formula & space group & case & theory & remark & result & experiment \\
\hline
tetragonal MnFeSe₂ & P4̄m2, #115 & - & rev-vdW-DF2 & - & electronic density of states near the Fermi level (within about 0.2 eV) 0.857 states/eV per atom; average Fermi velocity 2.411 10⁵ m/s; spin polarisation in the vicinity of the Fermi level 7.06 %; highest spin magnetic moment among all atomic sites 1.689 μB & - \\
rock-salt SrSe & Fm-3m & (110) surface, 8.8 Å film & LAK & - & ionization potential (IP) 4.45 eV & - \\
monoclinic GaAl₂BAs₄ & Pm, #6 & neutral As vacancy (V_As) (site 4 of 4), 32-atom supercell, elemental reference states & DFT (PBEsol) & doubtful: it includes the strain energy of another functional's geometry & ΔEf 3.13 eV & - \\
hexagonal TiMoN₂(112̄0) slab & P6̄m2, #187 & film thickness 5.2 Å & DFT (PBEsol) & - & E_surf 1.65 J m-2 & - \\
trigonal ordered Ta₀.₅Nb₀.₅N(101̄0) slab & P3̄m1, #164 & film thickness 10.0 Å & DFT (PBEsol) & - & E_vac − EF 4.29 eV & - \\
ZnGa₂S₄ & - & Cu-on-Zn substitution (Cu_Zn) in a sheet, 1/4 substitution & DFT (PBEsol) & - & E_vac − EF 4.81 eV & - \\
monoclinic ordered Sb₂Se₀.₅S₂.₅ & P2₁/m, #11 & P-on-Se substitution (P_Se), 1/4 substitution & PET-OMat-S (machine-learned potential) & - & substitutional energy 1.15 eV & - \\
trigonal SnSi₅Ge₆ & P3m1, #156 & neutral Ge vacancy (V_Ge) (site 1 of 6), periodic cell with 36 atoms & DFT (PBEsol) & doubtful: the moment doesn't fit the electron count, so bands are partly filled on this k-mesh & total magnetic moment per cell 0.726 μB; highest spin magnetic moment among all atomic sites 0.068 μB & - \\
L10 FePd & P4/mmm & (110) surface, 7.7 Å film & AM05 & - & electronic density of states near the Fermi level (within about 0.2 eV) 1.026 states/eV per atom; spin polarisation in the vicinity of the Fermi level -71.59 %; highest spin magnetic moment among all atomic sites 3.191 μB & - \\
zinc-blende AlP & - & neutral Al vacancy (V_Al), periodic cell with 54 atoms & DFT (PBEsol) & doubtful: the moment doesn't fit the electron count, so bands are partly filled on this k-mesh & total magnetic moment per cell 1.25 μB; highest spin magnetic moment among all atomic sites 0.096 μB & - \\
beta-NaS(112̄0) slab & - & film thickness 4.5 Å & DFT (PBEsol) & - & ionization potential (IP) 3.73 eV & - \\
tetragonal LaRu₂P₂(101) slab & I4/mmm, #139 & film thickness 3.8 Å & PW91 & - & E_vac − EF 4.50 eV & - \\
hexagonal NbMnGe(101̄0) slab & P6̄2m, #189 & film thickness 5.5 Å & DFT (PBE) & - & net magnetization 0.50 μB/atom & - \\
rhombohedral WTiC₂(112̄0) slab & R3̄m, #166 & film thickness 9.1 Å & PET-OMat-S (machine-learned potential) & - & E_surf 2.60 J m-2 & - \\
hexagonal ordered AgAl₀.₂₅In₀.₇₅ & P6̄m2, #187 & - & PET-OMAD-S (machine-learned potential) & - & volume 19.1 Å³ per atom & - \\
monoclinic Hf₆Al₂CN & C2/m, #12 & - & DFT (r2SCAN) & - & volume 16.9 Å³ per atom & - \\
Co2NiSi6 & P-3m1 & - & DFT (r2SCAN) & - & electronic density of states near the Fermi level (within about 0.4 eV) 0.211 states/eV per atom & - \\
orthorhombic SnSi₅(010) slab & Imm2, #44 & hydrogen-terminated film, 17.8 Å thick & LAK & - & electron affinity 3.46 eV & - \\
orthorhombic GaN & Cmc2₁, #36 & Eu-on-Ga substitution (Eu_Ga), -1.2% equibiaxial strain parallel to (112̄0), Eu doping level 25% & DFT (PBEsol) & - & total magnetic moment per cell 6 μB; highest spin magnetic moment among all atomic sites 6.054 μB & - \\
TiSiC2 & P3m1 & neutral Ti vacancy (site 2 of 4), 48-atom cell & DFT (PBE) & - & average outward breathing displacement of the defect's nearest neighbours 0.187 Å; maximum atomic displacement in the host lattice 0.247 Å & - \\
orthorhombic CrVO4 & Cmcm & (110) surface, 13.8 Å film & DFT (PBE) & doubtful: it includes the strain energy of another functional's geometry & E_surf 1.43 J m-2 & - \\
orthorhombic ordered W₀.₂Mo₀.₈(010) slab & Fmmm, #69 & film thickness 8.8 Å & DFT-LDA & - & E_surf 3.29 J m-2 & - \\
SnS2 & I-42d & (110) surface, 10.9 Å film & DFT (PBE) & - & electron affinity 5.08 eV & SnS2 (P-3m1): electron affinity = 4.2 eV \\
trigonal In₃GaSe₃Te & P3m1, #156 & - & HSE06@PBE & - & theoretical band-gap energy 0.26 eV & - \\
orthorhombic GeHfO₄(100) slab & Cmmm, #65 & film thickness 13.1 Å & HSE06@PBE & - & theoretical min. direct gap 2.774 eV & - \\
orthorhombic ordered Hf₀.₂₅Ti₁.₇₅N & Amm2, #38 & C-on-N substitution (C_N) (site 1 of 3), 1/8 substitution & DFT (r2SCAN) & - & electronic density of states near the Fermi level (within about 0.4 eV) 0.471 states/eV per atom & - \\
monoclinic YSc₅N₆ & P2/m, #10 & - & PET-MAD-S 1.6 (machine-learned potential) & - & ΔHf -2.15 eV atom⁻¹ & - \\
HfMoN2 & P-6m2 & (11-20) surface, 5.9 Å film & DFT (PBE) & - & electronic density of states near the Fermi level (within about 0.2 eV) 0.631 states/eV per atom & - \\
orthorhombic ordered Ga₀.₅Al₀.₅Sb & Pmc2₁, #26 & - & DFT (PBEsol) & - & volume 28.9 Å³ per atom & - \\
Zn10S6TeSe3 & P1 & - & PET-OMat-S+D3(BJ) (machine-learned potential) & - & bulk elastic modulus 68 GPa & - \\
hexagonal Ge(101̄1) slab & P6₃/mmc, #194 & film thickness 9.3 Å & DFT (PBEsol) & - & E_surf 0.51 J m-2 & Ge (Fd-3m): surface energy = 1.06 J/m² ({111} implied) \\
AuGaGeTe4 & I-4 & - & MACE-MPA-0 (machine-learned potential) & - & ΔHf -0.19 eV atom⁻¹ & - \\